Calculated properties

SnGe [P63mc] by r2SCAN meta-GGA -> electronic density of states N(E$_F$) with SO coupling 0.01 per eV per atom
pyrochlore-type Zr$_2$Am$_2$O$_7$ by r2SCAN meta-GGA -> saturation magnetic polarisation J$_s$ 0.92 T
Ga$_2$MnNb$_6$ [P-62m] by r2SCAN meta-GGA -> E$_{form}$ -0.19 eV per atom
MgSr$_2$BaCl$_8$ [P2/m] by r²SCAN+rVV10 -> volume per atom 29.9 A^3/atom
La$_4$Se$_3$S [Cmmm] by r²SCAN+rVV10 -> E$_{form}$ -2.32 eV per atom
Fr$_2$TeO$_2$F$_4$ [C2/m] by r2SCAN meta-GGA -> shortest Te–O bond length 1.80 Å, shortest Te–F bond length 1.96 Å, shortest Fr–O bond length 3.23 Å
BiGaBa$_2$Sb [Pmmn] by r²SCAN+rVV10 -> shortest Ga–Sb bond length 2.63 Å, shortest Ga–Bi bond length 2.82 Å, shortest Ba–Sb bond length 3.55 Å
CeSrK$_2$F$_8$ [I-4m2] by r2SCAN meta-GGA -> shortest Ce–F bond length 2.29 Å, shortest Sr–F bond length 2.52 Å, shortest K–F bond length 2.63 Å
Sc6Te2Se [C2/m] by HSE06 hybrid DFT -> calculated bandgap 0.00 eV
Sc2Co3Ni [R-3m] by r²SCAN + spin-orbit coupling -> spin magnetization μ₀M 0.45 T
RhAuSe$_2$ [R-3m] by r2SCAN meta-GGA -> bulk modulus K 95 GPa
Au$_8$Pt [I4/mmm] by r2SCAN meta-GGA -> bare intraband plasma frequency ħω_p 7.01 eV, lowest bare plasma energy over all polarisations 6.45 eV, lowest plasmon energy 23.63 eV, LSPR quality factor −ε′/ε″ (λ = 633 nm) 0.86, solar absorptance of an opaque sample 28 %, luminous transmittance of a 10 nm thick film 36 %